[r2SCAN+rVV10] clean Au(100) surface after uptake of 5.9 F atoms/nm², 1.34 nm² cell (remark: from a provisional projection): arithmetic mean of the F-Au ICOHP over added F atoms bonded to 2 Au = -1.42 eV, ICOBI-derived mean bond order of F–Au bonds formed by added F having 2 Au in the first coordination shell = 0.19